Simulation summary

amorphous Al2O3 with 7.2 OH per nm², reaction O-H* + AlMe2(OiPr) → O-AlMe(OiPr)* + CH4 (AlMe2(OiPr) = isopropoxodimethylaluminium) at a full inhibitor layer of aniline (bound by aniline + OH* → C6H6N* + H2O; 4.5 per nm²), less one molecule per cell,, 1.11 nm² cell by HSE06-D3(BJ)//r2SCAN+rVV10 (remark: not checked against measurements; one patch of a glass that a learned potential made; other bonds change too; the slab has a lower form) -> adsorbed-product state energy with respect to the isolated reactants -1.39 eV, overall reaction energy, separated reactants to separated products -2.53 eV
clean tungsten (110) surface, reaction Ru(tmm)(CO)3 → Ru(tmm)(CO)2* + CO* (Ru(tmm)(CO)3 = tricarbonyl(trimethylenemethane)ruthenium) at a full inhibitor layer of pyridine (bound by pyridine → C5H4N* + ½ H2; 4.7 per nm²), 1.48 nm² supercell by r2SCAN+rVV10 (remark: not checked against measurements; the inhibitors move aside, over an unknown barrier) -> adsorbed-product state energy with respect to the isolated reactants -0.06 eV
otherwise bare Si(001)-(2×1) strained +1.5% in plane, reaction SiH3* → SiH2* + H* (decomposition of an adsorbed fragment; the group's H moves to a surface Si atom that is three or more bonds from its site, and its Si atom bonds to a surface Si atom that is two bonds from its site) at the two atoms of one dimer (Si-SiH3 and Si-H), 2.44 nm² surface cell by RPBE//r2SCAN+rVV10 (remark: not checked against measurements; a bare dimer is flat rather than buckled in some state; on this stretched face a flat dimer may be lower) -> reaction energy, E(products) − E(reactants) -0.29 eV, reaction energy for forming the product at the most favourable site found -0.65 eV
the reaction CH3C(CH)OH* → CH2C(CH)OH* + H* on Pt(111) by optB88-vdW//rev-vdW-DF2 (remark: not checked against measurements) -> ΔE$_{rxn}$ (species adsorbed separately) 0.10 eV